Computed values

At the MACE-MPA-0 (machine-learned potential) level, Cr5V (Cmmm) shows an incompressibility of 236 GPa.
According to DFT (LDA), Si substituting for Ge (site 3 of 5) in SnGe11 (P31m) (1 in 66) (remark: doubtful: it includes the strain energy of another functional's geometry) has a substitutional energy of 0.12 eV.